Calculated properties

Q: What does r²SCAN give for Ge3Se2S (space group C2/m)?
A: The ε<sub>2</sub> at 3 eV excluding the intraband (Drude) term is 21 and the ε<sub>2</sub> at 5 eV excluding the intraband (Drude) term is 4.1.

Q: What does r²SCAN give for NbGa2Al (space group I4/mmm)?
A: The interband ε<sub>2</sub> averaged over 800–2500 nm is 12.

Task: estimate the r2SCAN + spin-orbit coupling result for CoIrMgTa (space group F-43m, cubic).
Answer: magnetocrystalline anisotropy constant -3.08 MJ/m³ and magnetic anisotropy ΔE -1.1 meV per magnetic atom

Q: What does r²SCAN give for Ti4Mn (space group I4/m)?
A: The mean atoms-in-molecules (AIM) charge on Ti is 0.49 e and the mean atoms-in-molecules (AIM) charge on Mn is -1.96 e.

Q: What does r²SCAN give for Y2PtGa8 (space group P4/mmm)?
A: The ε<sub>2</sub> at 3 eV excluding the intraband (Drude) term is 15 and the ε<sub>2</sub> at 5 eV excluding the intraband (Drude) term is 7.5.

Task: estimate the r²SCAN result for Ce3W2N6 (space group I4/mmm).
Answer: Ce-5d N(E<sub>F</sub>) per eV per Ce atom 0.23, Ce-4f N(E<sub>F</sub>) per eV per Ce atom 0.85, W-5d N(E<sub>F</sub>) per eV per W atom 0.50 and N-2p N(E<sub>F</sub>) per eV per N atom 0.089

Task: estimate the r²SCAN result for CuMgY<sub>2</sub> (space group P4/mmm, tetragonal).
Answer: ΔH<sub>f</sub> -0.15 eV per atom

Q: What does r2SCAN+rVV10 give for C<sub>6</sub>H<sub>13</sub>O<sub>3</sub>PSe (space group Cc, monoclinic)?
A: The electron effective mass for density of states calculations is 4.1 m_0, the N<sub>C</sub> (300 K) is 2.1e+20 per cm³, the splitting between the lowest and second-lowest conduction bands is 0.02 eV, the hole density-of-states effective mass is 23 m_0, the effective valence band density of states (300 K) is 2.7e+21 per cm³ and the splitting of the top two valence bands is 0.00 eV.

Task: estimate the r²SCAN result for GeLa<sub>6</sub>Zn<sub>5</sub> (space group Cmmm, orthorhombic).
Answer: Ge 4s orbital occupancy per atom 1.4, occupied Ge 4s band centre relative to E<sub>F</sub> -8.04 eV, Ge 4p orbital occupancy per atom 2.9 and occupied Ge 4p band centre relative to E<sub>F</sub> -1.77 eV

Task: estimate the r²SCAN result for Ag<sub>2</sub>MgSb (space group I4/mmm, tetragonal).
Answer: C<sub>abs</sub>/V of a small sphere in water (400–700 nm) 15 μm²/μm³ and C<sub>abs</sub>/V of a small sphere in water (700–1350 nm) 5.3 μm²/μm³

Task: estimate the r²SCAN result for CaPt<sub>2</sub>Zn<sub>3</sub> (space group P6/mmm, hexagonal).
Answer: worst-axis resistivity scaling figure of merit ρ<sub>0</sub> × λ 22.6 ×10⁻¹⁶ Ω m²

Task: estimate the r²SCAN result for SrLaNi4Si2 (space group P-6m2).
Answer: average atomic basin volume of strontium from Bader analysis 19.9 Å^3, average atomic basin volume of lanthanum from Bader analysis 22.6 Å^3, average atomic basin volume of nickel from Bader analysis 16.0 Å^3 and average atomic basin volume of silicon from Bader analysis 18.4 Å^3